substitutional defect Ga_W in an unsupported 2H-WSe2 sheet one monolayer thick by r2SCAN+rVV10 (remark: such values missed their lab check) -> transition level above valence band (-1/-2) 1.80 eV, transition level below conduction band (-1/-2) -0.10 eV, transition level relative to the vacuum level (-1/-2) -3.55 eV
pristine Ru(0001), reaction Hf(NMe2)4 → Hf(NMe2)3* + NMe2* (Hf(NMe2)4 = tetrakis(dimethylamido)hafnium) at a full inhibitor layer of C6H6 (bound by C6H6 → C6H6*; 2.5 per nm²), surface cell area 1.57 nm², p = 10 Pa by transition-state theory on optB88-vdW//r2SCAN+rVV10 (remark: not checked against measurements; from a constrained structure, not a true saddle; includes a rearrangement of the surface; the inhibitors move aside, over an unknown barrier; with estimated vibrations) -> log10 of the rate constant of the reaction from the adsorbed state in s⁻¹ (250 °C) -4.7
Pt(CH3)2 adsorbed on Si-terminated PtSi(011) (axes b < a < c) by rev-vdW-DF2 (remark: a pose with a barely broken bond is lower; some starts fell apart, so it may be short-lived) -> shortest bond from adsorbate Pt to surface Si 2.30 Å, shortest bond from adsorbate Pt to surface Pt 2.89 Å, longest Pt-C bond length within the adsorbate 2.08 Å, C-H bond length within the adsorbate 1.10 Å
rutile TiO2 with 2 Ga for Ti and 1 Mo for Ti in 8 formula units, lowest arrangement found, stress-free, space group Imm2, the ideal rutile cell's axes a ≤ b by GGA-PBEsol (remark: not checked against measurements; undoped rutile TiO2 comes out much too soft; includes local shifts around the defects) -> mean polar displacement of Ti along a 0.035 Å, mean polar displacement of Ti along b 0.035 Å, mean polar displacement of Ti along c 0.000 Å
amorphous In-Zn-O with In:Zn = 2:1, O atom (bonded to 3 In; 2.48 Å from the defect) at an O vacancy holding two H (charge +2; as one H on metal and a hydroxyl; the missing O was bonded to 2 In and 2 Zn; nearest metals In at 2.0 Å, Zn at 2.1 Å, In at 2.7 Å, Zn at 3.3 Å and Zn at 3.4 Å) by r²SCAN (remark: not checked against measurements; a learned potential made the glass; without the cell's charged background, about 0.2 eV higher per unit of positive charge; with the core hole its sign may differ) -> initial-state O 1s binding-energy shift (relative to its element's mean in the defect-free film) 0.23 eV, initial-state O 1s binding-energy shift (relative to the same atom without the defect) 0.33 eV
amorphous SiO2 with a surface OH density of 4.1 nm⁻², band of the symmetric C-H stretch of CH3 bonded to N (2 modes per cell) at the reacting site before the step O-H* + O-SiMe2(NMe2)* → (O)2SiMe2* + HNMe2 (earlier: SiMe2(NMe2)2 binds at O-H and loses NMe2 as HNMe2), 1.5 nm² supercell by rev-vdW-DF2 (remark: one small patch, and a learned potential made the glass) -> mean length of the stretching bonds 1.107 Å
reaction MoO(EtCp)* → Mo(EtCp)* + O* on Mo(110) by rev-vdW-DF2 -> Mo-O distance in the transition state (breaking bond) 2.65 Å, magnitude of the transition state's imaginary frequency (rigid slab) 73 cm-1, net Bader charge on the adsorbate in the transition state -0.93 e, zero-point correction to the forward barrier 0.08 eV
a-Al2O3 (7.2 OH/nm²), Cl atom (bonded to Al; accepting 2 H bonds from O) of intact adsorbed AlMe2Cl, coverage 0.90 × 10¹⁴ cm⁻² by HSE06 ΔSCF on r2SCAN+rVV10 geometries (remark: not checked against measurements; one small patch, and a learned potential made the glass; the surface is metastable, as it has a lower form; a bond of the surface opens) -> core-level Cl 2p3/2 binding-energy shift (relative to Cl bonded to Al in gaseous AlMe2Cl) -1.39 eV
wz-Zn0.67Mg0.33O with 4.17% of the O sites vacant and no compensating defects, 0 GPa, Zn32Mg16O46 quasirandom supercell, single configuration by GGA-PBEsol (remark: not checked against measurements) -> longitudinal sound speed along c at open circuit 6.31 km/s
aqueous oxidation of the Si-H bond of SiH-H on an edge of a ten-atom cage cut from silicon and capped with H, as on a (100) face (a cluster model of silicon) by HO2⁻, microsolvated by 3 additional H2O, c(etchant) = 1 mol/L, oxidation in multiple steps by PBE0-D3(BJ)/SMD//B3LYP-D4 (remark: this method missed its lab check) -> Gibbs energy barrier at 25 °C (largest rise from the reactants or any minimum reached first) 62.1 kJ/mol, log10 of the Eyring rate per bond in s⁻¹ (25 °C, 1 mol/L of etchant) 1.9
carbon in Fd-3m, substitutional copper atom, most stable geometry for each charge state by HSE -> lowest principal value of the elastic dipole (positive if it expands the crystal) (charge -1, Fermi level at the valence band top) 21.7 eV, middle principal value of the elastic dipole (positive if it expands the crystal) (charge -1, Fermi level at the valence band top) 22.1 eV, highest principal value of the elastic dipole (positive if it expands the crystal) (charge -1, Fermi level at the valence band top) 36.9 eV
amorphous multicomponent oxide with In, Ga and Zn cations in a mole ratio of 3:1:2, In atom (bonded to 5 O; 3.97 Å from the defect) at an O vacancy holding two H (charge +2; as one H on metal and a hydroxyl; the missing O was bonded to 2 In, 1 Ga and 1 Zn; nearest metals In at 2.0 Å, In at 2.2 Å, Ga at 2.2 Å, Zn at 2.9 Å and Ga at 3.4 Å) by r²SCAN (remark: such values missed their lab check, which had only other elements; a learned potential made the glass) -> quadrupole coupling C_Q of ¹¹⁵In -221 MHz, field-gradient asymmetry η 0.40